Within PBEsol, the defect of charge −1 in silicon comprising 1 added O, 1 added H and 1 missing Si (geometry 28529f) is found to have an energy from the start of -1.88 eV.